Computed values

formula & space group & functional & remark & second-harmonic coefficient (d14) [pm/V] \\
\hline
cubic TaMnFeGe & F-43m & r2SCAN meta-GGA & signs depend on the cell's orientation & -16.0 \\